Simulation summary

DFT (PBE) predicts that GaAuCd₂O₄ (#164) has a volume of 14 Å³ per atom. r2SCAN meta-GGA predicts that Be₃LiH₇ (#5) has a calculated least direct gap of 5.70 eV.